r2SCAN+rVV10 run on NaAuGeTe3 [P21/m] finished: states at the Fermi level per eV per atom of its element (Au 5d) = 0.14, states at the Fermi level per eV per atom of its element (Ge 4s) = 0.035, states at the Fermi level per eV per atom of its element (Ge 4p) = 0.024, states at the Fermi level per eV per atom of its element (Te 5s) = 0.015, states at the Fermi level per eV per atom of its element (Te 5p) = 0.25
DFT-r2SCAN run on La2Ni4GeAs3 [P-4m2] finished: states at the Fermi level per eV per atom of its element (La 5d) = 0.42, states at the Fermi level per eV per atom of its element (La 4f) = 0.096, states at the Fermi level per eV per atom of its element (Ni 3d) = 0.65, states at the Fermi level per eV per atom of its element (Ge 4s) = 0.083, states at the Fermi level per eV per atom of its element (Ge 4p) = 0.28, states at the Fermi level per eV per atom of its element (As 4s) = 0.036
DFT-r2SCAN run on Sc2NiS [Cmcm] finished: states at the Fermi level per eV per atom of its element (Sc 3d) = 0.94, states at the Fermi level per eV per atom of its element (Ni 3d) = 0.60, states at the Fermi level per eV per atom of its element (S 3p) = 0.063
DFT-r2SCAN run on Sc2Hf2Sn2C [I4/mmm] finished: states at the Fermi level per eV per atom of its element (Sc 3d) = 1.05, states at the Fermi level per eV per atom of its element (Hf 5d) = 1.12, states at the Fermi level per eV per atom of its element (Sn 5s) = 0.005, states at the Fermi level per eV per atom of its element (Sn 5p) = 0.17, states at the Fermi level per eV per atom of its element (C 2p) = 0.073
DFT-r2SCAN run on BaNiPdSb2 [I-4m2] finished: states at the Fermi level per eV per atom of its element (Ba 5d) = 0.40, states at the Fermi level per eV per atom of its element (Ni 3d) = 0.71, states at the Fermi level per eV per atom of its element (Pd 4d) = 0.25, states at the Fermi level per eV per atom of its element (Sb 5s) = 0.038, states at the Fermi level per eV per atom of its element (Sb 5p) = 0.37
r2SCAN+rVV10 run on AgAuSbTe3 [P21/m] finished: states at the Fermi level per eV per atom of its element (Ag 4d) = 0.17, states at the Fermi level per eV per atom of its element (Au 5d) = 0.11, states at the Fermi level per eV per atom of its element (Sb 5s) = 0.081, states at the Fermi level per eV per atom of its element (Sb 5p) = 0.17, states at the Fermi level per eV per atom of its element (Te 5s) = 0.011, states at the Fermi level per eV per atom of its element (Te 5p) = 0.54
DFT-r2SCAN run on Zr4GeC2Sb [P-6m2] finished: states at the Fermi level per eV per atom of its element (Zr 4d) = 0.60, states at the Fermi level per eV per atom of its element (Ge 4s) = 0.021, states at the Fermi level per eV per atom of its element (Ge 4p) = 0.35, states at the Fermi level per eV per atom of its element (C 2p) = 0.088, states at the Fermi level per eV per atom of its element (Sb 5s) = 0.029, states at the Fermi level per eV per atom of its element (Sb 5p) = 0.68
DFT-r2SCAN run on NbMoRhIr [Pmmm] finished: states at the Fermi level per eV per atom of its element (Nb 4d) = 0.67, states at the Fermi level per eV per atom of its element (Mo 4d) = 1.07, states at the Fermi level per eV per atom of its element (Rh 4d) = 0.42, states at the Fermi level per eV per atom of its element (Ir 5d) = 0.44
DFT-r2SCAN run on YRhCu4 [Cmmm] finished: states at the Fermi level per eV per atom of its element (Y 4d) = 0.43, states at the Fermi level per eV per atom of its element (Rh 4d) = 0.39, states at the Fermi level per eV per atom of its element (Cu 3d) = 0.079
DFT-r2SCAN run on HfZr3Sn2N2 [P3m1] finished: states at the Fermi level per eV per atom of its element (Hf 5d) = 0.59, states at the Fermi level per eV per atom of its element (Zr 4d) = 0.64, states at the Fermi level per eV per atom of its element (Sn 5s) = 0.037, states at the Fermi level per eV per atom of its element (Sn 5p) = 0.20, states at the Fermi level per eV per atom of its element (N 2p) = 0.096
DFT-r2SCAN run on Cu3Sn4O12 [Im-3] finished: states at the Fermi level per eV per atom of its element (Cu 3d) = 1.43, states at the Fermi level per eV per atom of its element (Sn 5s) = 0.020, states at the Fermi level per eV per atom of its element (Sn 5p) = 0.052, states at the Fermi level per eV per atom of its element (O 2p) = 0.52
r2SCAN+rVV10 run on Sr2LaIn2Sb4 [C2/m] finished: states at the Fermi level per eV per atom of its element (Sb 5p) = 0.25
DFT-r2SCAN run on Pd2Ga3 [P-3m1] finished: states at the Fermi level per eV per atom of its element (Pd 4d) = 0.17, states at the Fermi level per eV per atom of its element (Ga 4s) = 0.12, states at the Fermi level per eV per atom of its element (Ga 4p) = 0.20
DFT-r2SCAN run on Zr3NiIr2InGa2 [Amm2] finished: states at the Fermi level per eV per atom of its element (Ga 4p) = 0.30
DFT-r2SCAN run on HfCu5Al7 [Imm2] finished: states at the Fermi level per eV per atom of its element (Hf 5d) = 0.75, states at the Fermi level per eV per atom of its element (Cu 3d) = 0.056, states at the Fermi level per eV per atom of its element (Al 3p) = 0.18
DFT-r2SCAN run on ScCu6In6 [Immm] finished: states at the Fermi level per eV per atom of its element (Sc 3d) = 0.79, states at the Fermi level per eV per atom of its element (Cu 3d) = 0.066, states at the Fermi level per eV per atom of its element (In 5s) = 0.055, states at the Fermi level per eV per atom of its element (In 5p) = 0.24
DFT-r2SCAN run on Ta3VMo4 [P4/mmm] finished: states at the Fermi level per eV per atom of its element (Ta 5d) = 0.37, states at the Fermi level per eV per atom of its element (V 3d) = 0.72, states at the Fermi level per eV per atom of its element (Mo 4d) = 0.60
DFT-r2SCAN run on MnRh3S4 [P-43m] finished: states at the Fermi level per eV per atom of its element (Mn 3d) = 0.98, states at the Fermi level per eV per atom of its element (Rh 4d) = 0.87, states at the Fermi level per eV per atom of its element (S 3p) = 0.48
DFT-r2SCAN run on TiTa5Nb4 [P4/mmm] finished: states at the Fermi level per eV per atom of its element (Ti 3d) = 1.17, states at the Fermi level per eV per atom of its element (Ta 5d) = 1.01, states at the Fermi level per eV per atom of its element (Nb 4d) = 1.11
DFT-r2SCAN run on RuIr2 [I4/mmm] finished: states at the Fermi level per eV per atom of its element (Ru 4d) = 0.86, states at the Fermi level per eV per atom of its element (Ir 5d) = 0.72
DFT-r2SCAN run on Ti7WN8 [Fm-3m] finished: states at the Fermi level per eV per atom of its element (Ti 3d) = 0.67, states at the Fermi level per eV per atom of its element (W 5d) = 0.82, states at the Fermi level per eV per atom of its element (N 2p) = 0.11
DFT-r2SCAN run on La2CrN3 [C2/c] finished: states at the Fermi level per eV per atom of its element (La 5d) = 0.20, states at the Fermi level per eV per atom of its element (La 4f) = 0.059, states at the Fermi level per eV per atom of its element (Cr 3d) = 0.65, states at the Fermi level per eV per atom of its element (N 2p) = 0.13
DFT-r2SCAN run on LaPd2Ga5 [Immm] finished: states at the Fermi level per eV per atom of its element (La 5d) = 0.42, states at the Fermi level per eV per atom of its element (La 4f) = 0.12, states at the Fermi level per eV per atom of its element (Pd 4d) = 0.16, states at the Fermi level per eV per atom of its element (Ga 4s) = 0.047, states at the Fermi level per eV per atom of its element (Ga 4p) = 0.22
DFT-r2SCAN run on Na4AuSn [Fmmm] finished: states at the Fermi level per eV per atom of its element (Au 5d) = 0.043, states at the Fermi level per eV per atom of its element (Sn 5s) = 0.054, states at the Fermi level per eV per atom of its element (Sn 5p) = 1.14
DFT-r2SCAN run on Mg2Zr2Zn15 [R-3m] finished: states at the Fermi level per eV per atom of its element (Zr 4d) = 0.97, states at the Fermi level per eV per atom of its element (Zn 3d) = 0.006
DFT-r2SCAN run on LaHfNi2 [P4/mmm] finished: states at the Fermi level per eV per atom of its element (La 5d) = 0.98, states at the Fermi level per eV per atom of its element (La 4f) = 0.13, states at the Fermi level per eV per atom of its element (Hf 5d) = 0.72, states at the Fermi level per eV per atom of its element (Ni 3d) = 0.43
DFT-r2SCAN run on Ca2Fe2Ni15 [R-3m] finished: states at the Fermi level per eV per atom of its element (Ca 3d) = 0.16, states at the Fermi level per eV per atom of its element (Fe 3d) = 0.61, states at the Fermi level per eV per atom of its element (Ni 3d) = 0.86
r2SCAN+rVV10 run on BaTiSe3 [C2221] finished: states at the Fermi level per eV per atom of its element (Ba 5d) = 0.007, states at the Fermi level per eV per atom of its element (Ti 3d) = 0.11, states at the Fermi level per eV per atom of its element (Se 4p) = 0.048
DFT-r2SCAN run on BaZnSi [P63/mmc] finished: states at the Fermi level per eV per atom of its element (Ba 5d) = 0.33, states at the Fermi level per eV per atom of its element (Zn 3d) = 0.007, states at the Fermi level per eV per atom of its element (Si 3p) = 0.23
DFT-r2SCAN run on La2NiPtN [P4/mmm] finished: states at the Fermi level per eV per atom of its element (La 5d) = 0.64, states at the Fermi level per eV per atom of its element (La 4f) = 0.093, states at the Fermi level per eV per atom of its element (Ni 3d) = 0.83, states at the Fermi level per eV per atom of its element (Pt 5d) = 0.13, states at the Fermi level per eV per atom of its element (N 2p) = 0.24
DFT-r2SCAN run on Zr4C2SbTe [P-6m2] finished: states at the Fermi level per eV per atom of its element (Zr 4d) = 0.46, states at the Fermi level per eV per atom of its element (C 2p) = 0.085, states at the Fermi level per eV per atom of its element (Sb 5s) = 0.014, states at the Fermi level per eV per atom of its element (Sb 5p) = 0.85, states at the Fermi level per eV per atom of its element (Te 5s) = 0.008, states at the Fermi level per eV per atom of its element (Te 5p) = 0.073
DFT-r2SCAN run on La4ZnGa2 [R-3m] finished: states at the Fermi level per eV per atom of its element (La 5d) = 1.16, states at the Fermi level per eV per atom of its element (La 4f) = 0.083, states at the Fermi level per eV per atom of its element (Zn 3d) = 0.010, states at the Fermi level per eV per atom of its element (Ga 4s) = 0.030, states at the Fermi level per eV per atom of its element (Ga 4p) = 0.51